Simulation summary

* Cu substituting for Al at the coincidence interface of RuAl(110) with Ta-terminated WC-type TaN(0001), one solute atom per 1.51 nm², matched at 6:10 surface cells, rotated by 24.7°, TaN strained by 1.6% and -0.5%: r²SCAN (remark: not checked against measurements; an idealized interface, with no sites tried inside the TaN; the host has moments that may be an artifact; its electronic state is unsure; may not be fully relaxed; the conductor would break within itself first) free-surface segregation energy from a substitutional site in bulk RuAl (negative if bound) (solute on the RuAl fracture surface) -0.26 eV
* Si on the Ru site at the coincidence interface between RuAl(110) and Ti-terminated TiN(111), interfacial solute density of one atom per 1.64 nm², 13:21 surface cells in coincidence at 11.3°, TiN side strained by 1.7% and -1.2%: r²SCAN (remark: not checked against measurements; an idealized interface, with no sites tried inside the TiN; the conductor would break within itself first) free-surface segregation energy from a substitutional site in bulk RuAl (negative if bound) (solute on the TiN fracture surface) -0.30 eV